DFT results

formula & functional & energy from the start [eV] \\
\hline
Si: the Si(001) surface with 2 As, 1 P and 1 H added, structure 05d1f7 & PBEsol & 0.43 \\